## H-terminated Si(111) (one H per surface Si atom), reaction Si-H* + InMe3 → Si-InMe2* + CH4 (ligand exchange on a hydrogen-ended surface), 1.15 nm² supercell
transition-state theory on HSE06-D3(BJ)//r2SCAN+rVV10 with a CCSD(T) cluster correction results
remark: not checked against measurements
log_10 k(300 °C) for barrier crossing by the adsorbed reactant (k in s⁻¹): -0.4
log_10 k(400 °C) for barrier crossing by the adsorbed reactant (k in s⁻¹): 1.3

## interstitial F solute at the (101) twin grain boundary in C54-type TiSi2, areal solute density 1.24 atoms/nm², lattice parameters ordered a < b < c
PBEsol + Landauer transport results
remark: the same calculation in r2SCAN missed its lab check on pure metals' clean boundaries; may not be converged
solute-induced increase in specific grain boundary resistance: 0.144 fΩ m²
resistance-area product: 1.11 fΩ m²
R̄: 41.7 %
Landauer G/A: 0.3747 ×10¹⁵ S/m²

## dissociation of adsorbed CH3N(C)CH2CH(CH3)O into adsorbed CH3N(C)CH2CH(CH2)O and H on Ni(111)
r2SCAN+rVV10//rev-vdW-DF2 results
remark: not checked against measurements
ΔE_r (each adsorbed species calculated separately): 0.63 eV

## gas-phase ligand exchange between GaF3 and Al(CH3)3 to form Ga(CH3)F2 and Al(CH3)2F
ωB97M-V//ωB97X-D3(BJ) results
remark: not checked against measurements
enthalpy of reaction at 298 K: -144.7 kJ mol⁻¹
molar Gibbs energy change on reaction at 100 °C and a pressure of 1 bar: -152.2 kJ mol⁻¹
molar Gibbs energy change on reaction at 200 °C and a pressure of 1 bar: -154.1 kJ mol⁻¹
molar Gibbs energy change on reaction at 300 °C and a pressure of 1 bar: -156.0 kJ mol⁻¹
molar Gibbs energy change on reaction at 400 °C and a pressure of 1 bar: -157.8 kJ mol⁻¹